compound  symmetry  theory  remark  mixing energy relative to ZnN₆ and CdN₆ in the C2 structure [meV per atom]
ZnCdN12  P1  SOGGA  doubtful: the cell and its end members may not have kept one structure  2.306